1. K4NO4(NO3) (Cm): r²SCAN ρ_calc 2.45 g/cm3, energy relative to the most stable decomposition products 34 meV/atom, energy of cohesion 3.61 eV/atom
2. Si: silicon with 2 C and 1 O added, and 1 Si removed, structure 6ed285: our DFT code (PBEsol) relative energy (starting structure = 0) 0.41 eV
3. barium diazide (P21/m): HSE calculated smallest valence-to-conduction band separation at the same k-point 5.09 eV
4. ThCr2Si2-type BaRu2As2 (I4/mmm): GGA-PBE enthalpy of formation -0.69 eV/atom
5. B(SMe)3, 450 °C: B3LYP-D3(BJ) reaction energy on the oxide surface -0.53 eV
6. LaTaON2 (Fmmm): r2SCAN+rVV10 ρ_calc 9.27 g/cm3, energy relative to the most stable decomposition products 47 meV/atom, energy of cohesion 7.27 eV/atom
7. threefold-coordinated oxygen vacancy adjacent to Sn in polar HfO2 at Δμ(O) = −3 eV: VASP (HSE06 single points, Freysoldt) trap depth Et for the first electron 3.30 eV, vertical trap depth of the first electron 4.88 eV, effective correlation energy U -0.258 eV, binding energy 0.129 eV
8. LaTaO2F4 (P63/m): r²SCAN ρ_calc 6.13 g/cm3, energy of cohesion 6.47 eV/atom
9. ordered AgBr0.25Cl0.75 (Pm-3m): r2SCAN+rVV10 enthalpy of formation -0.61 eV/atom
10. intermetallic SrPd5 (P6/mmm): r²SCAN net spin moment 0.00 μB/atom
11. Pd Σ5(310) with Si: our DFT code (PBE) GB energy -0.089 J/m², embrittlement energy -0.707 eV per solute, segregation energy of the least strongly bound solute atom -1.51 eV, grain-boundary expansion eGB 0.725 angstrom
12. cesium metatitanate (Cmcm): r2SCAN+rVV10 ρ_calc 4.38 g/cm3, energy relative to the most stable decomposition products 23 meV/atom, energy of cohesion 5.16 eV/atom